Computed values

With DFT (r2SCAN), we obtain for Zn3CoN (P4/mmm, no. 123) (remark: doubtful: the cell and its end members may not have kept one structure) an enthalpy of mixing ΔH_mix from the Pm-3m end members Co4N and Zn4N of -12.46 meV atom⁻¹.